compound & space group & case & method & remark & result & experimental value \\
\hline
Sc2YN3 & I4/mmm, No. 139 & ε_biax = +0.8% in the (001) plane & PBEsol & - & DOS near EF (about ±0.2 eV) 0.024 states/eV per atom; E(ε) − E(0) 1.912 meV per atom; average in-plane stress (σxx + σyy)/2 (tensile > 0) 3.269 GPa & - \\
La2PtAlGe2 & Imm2, No. 44 & - & PET-OMAD-S (machine-learned potential) & - & Voigt–Reuss–Hill shear modulus 35.45 GPa; Young's modulus (Voigt–Reuss–Hill average) 92.70 GPa & - \\
Pt3Pd5Ge8 & Pm & - & PBE & - & DOS near EF (about ±0.4 eV) 0.308 states/eV per atom & - \\
Sn2HfZrO6 & P4/mmm, No. 123 & - & PBEsol & - & E_form -2.43 eV/atom & - \\
Sr2NiWO6 & P4/mbm, No. 127 & - & LDA & doubtful: it includes the strain energy of another functional's geometry & total energy with respect to the I4/m-ordered phase 62.58 meV per atom & - \\
MnFeCo2Pt2Ni2 & P4/mmm & - & PBE & - & net spin moment 1.38 μB per atom & - \\
LuGaO3 & P63/mmc, No. 194 & ε_biax = +1% in the (0001) plane & TPSS & doubtful & E(ε) − E(0) 1.491 meV per atom; average in-plane stress (σxx + σyy)/2 (tensile > 0) 2.145 GPa & - \\
ScBi2FeO6 & R3, No. 146 & - & MACE-MPA-0 (machine-learned potential) & without LO-TO splitting & highest phonon wavenumber at q = 0 (without LO–TO splitting) 601 1/cm & - \\
MgPd3 & Pm-3m, No. 221 & keeping the MgAg3 lattice & PBE & - & DOS near EF (about ±0.2 eV) 1.052 states/eV per atom; Drude plasma energy ħω_p averaged over directions 5.244 eV; product of resistivity and electron mean free path, averaged over directions 9.592 10⁻¹⁶ Ω m² & - \\
SnS2 & Fd-3m, No. 227 & ε_biax = +1% in the (001) plane & HSE06@PBE & - & theoretical minimum direct band gap 2.025 eV & unstrained SnS2 (CdI2 type (C6), P-3m1): smallest direct gap = 2.88 eV (direct transition, optical absorption) \\
Y2MnCoPb2 & P-4m2, No. 115 & - & LDA (VWN) & - & net spin moment 0.65 μB per atom & - \\
HfNb2VO8 & Cmmm, No. 65 & +1.6% [001] uniaxial strain, lateral dimensions fixed & optB86b-vdW & - & theoretical band-gap energy 0.00 eV & - \\